| formula | space group | case | method | remark | result | experiment |
|---|---|---|---|---|---|---|
| RuAg$_3$S$_8$ | P1 | - | optB86b-vdW | - | volume 19.9 Å³/atom | - |
| In2IrO5 | Pc | - | DFT (r2SCAN) | - | net moment 0.01 μB/atom | - |
| VMgO$_2$ | R$\bar{3}$m | - | r2SCAN+U | - | energy of formation -2.59 eV/atom | - |
| TcSrO$_3$ | Cmc2$_1$ | - | DFT (r2SCAN) | - | density 6.01 g/cm³; energy above competing phases 51 meV/atom; cohesive energy 5.69 eV/atom | - |
| BaAlBO$_3$F$_2$ | P$\bar{6}$2c | - | DFT (r2SCAN) | - | density 4.47 g/cm³; energy above competing phases -21 meV/atom; cohesive energy 6.21 eV/atom | - |
| Cu$_3$RuMnAs | Pm | - | DFT (r2SCAN) | - | energy of formation -0.14 eV/atom | - |
| TiSO$_4$ | P1 | - | r2SCAN+U+rVV10 | - | net moment 0.00 μB/atom | - |
| Cu$_2$BaS$_2$ | I4$_1$/amd | light: 405, lifetime: 1, gap: HSE06, bands: semilocal | HSE06, with r2SCAN's spin-orbit correction | - | calculated band gap in the cell 2.70 eV | Cu2BaS2 (α, Pnma): band gap = 2.3 eV |
| FeLi$_3$N$_2$ | P$\bar{4}$m2 | - | DFT (r2SCAN) | - | volume 9.0 Å³/atom | - |
| BaZnSbTe4 | I4/mcm | - | DFT (r2SCAN) | - | energy of formation -0.62 eV/atom | - |
| LiMgHf2Ir2AlSn | R3m | (01-18) surface | DFT (r2SCAN) | may be polar | surface energy 1.73 J/m2 | - |
| TeS$_2$ | C2 | - | r2SCAN+rVV10 | - | density 3.94 g/cm³; cohesive energy 2.83 eV/atom | - |
| AlSc$_3$N$_4$ | Pmn2$_1$ | - | DFT (r2SCAN) | - | energy of formation -1.99 eV/atom | - |
| BaCs$_4$I$_6$ | R$\bar{3}$c | - | hybrid DFT (HSE06) | - | calculated least direct gap 4.83 eV | - |
| CdOsSc$_2$ | Pm$\bar{3}$m | - | r2SCAN+rVV10 | - | shear modulus 54 GPa; Young's modulus 141 GPa | - |
| tetragonal Mn$_3$Ge | - | - | DFT (r2SCAN) | - | shear modulus 84 GPa; Young's modulus 204 GPa | - |